DFT results

1. ordered SrBiCuS2Te0.5Se0.5 in Amm2: AM05 (remark: doubtful: it includes the strain energy of another functional's geometry) ΔH_f -0.8 eV per atom
2. OsLi2Cl6 in R-3, ultrathin sheet, 1-layer: DFT (r2SCAN) (remark: doubtful: it includes the strain energy of another functional's geometry) ΔH_f -1.3 eV per atom
3. ThBaCs2S4 in P2/m: DFT (r2SCAN) ΔH_f -2.1 eV per atom
4. ordered Cd0.25Zn0.75S in Pmn21: DFT (LDA) ΔH_f -0.8 eV per atom
5. Ni2PtPd3Fe3 in Cm: DFT (r2SCAN) ΔH_f -0.1 eV per atom
6. Ni3PtFeMn in P4mm: MACE-MPA-0 (machine-learned potential) ΔH_f -0.1 eV per atom
7. Co3AlSi5 in C2/c: DFT (LDA) (remark: doubtful: it includes the strain energy of another functional's geometry) ΔH_f -0.5 eV per atom
8. GaTa4Te4S4 in F-43m: DFT (PBEsol) ΔH_f -0.7 eV per atom
9. Hg3ZnS4 in Cm: hybrid DFT (HSE06) ΔH_f -0.4 eV per atom
10. In3CuCa3Si2 in P-62m: DFT (PBEsol) ΔH_f -0.4 eV per atom
11. Hf3Zr2S4Se6 in Cm, sheet, 1 layer: r2SCAN+D3(BJ) ΔH_f -1.6 eV per atom
12. RhLiRb2H6 in P-3m1: r2SCAN+D3(BJ) ΔH_f -0.5 eV per atom
13. Pt6Mg2B in Fm-3m: LAK (remark: doubtful: it includes the strain energy of another functional's geometry) ΔH_f -0.7 eV per atom
14. Ti5ZrHfSc in Amm2: MACE-MPA-0 (machine-learned potential) ΔH_f 0.0 eV per atom
15. AlCuSeTe in I212121: DFT (PBEsol) ΔH_f -0.4 eV per atom
16. ZrSn2S4Se2 in C2/m, sheet, 1 layer: r2SCAN+rVV10 ΔH_f -0.9 eV per atom
17. Cd7PbS8 in Amm2: r2SCAN+rVV10 (remark: doubtful: it includes the strain energy of another functional's geometry) ΔH_f -0.7 eV per atom
18. In4Au4Ag7Ni in P-43m: hybrid DFT (HSE06) (remark: doubtful: it includes the strain energy of another functional's geometry) ΔH_f -0.1 eV per atom
19. Au4Mg2SiGeS6Se2 in Cm: DFT (PBEsol) (remark: doubtful: it relaxed to a cell whose proportions differ from the given one's by over 8%) ΔH_f -0.4 eV per atom
20. Co2Fe5Mn in Cmm2: hybrid DFT (HSE06) (remark: doubtful: it includes the strain energy of another functional's geometry) ΔH_f 0.1 eV per atom
21. InAg2Sr2 in C2/c: PET-MAD-S 1.6 (machine-learned potential) ΔH_f -0.4 eV per atom
22. MoTa2W6Nb3 in Immm: PET-OMat-S (machine-learned potential) ΔH_f -0.1 eV per atom
23. Ag3BaSb2 in C2/m: r2SCAN+SOC (remark: doubtful: it includes the strain energy of another functional's geometry) ΔH_f -0.5 eV per atom
24. Sn2Ge6Se3Te5 in Pm: DFT (LDA) (remark: doubtful: it includes the strain energy of another functional's geometry) ΔH_f -0.1 eV per atom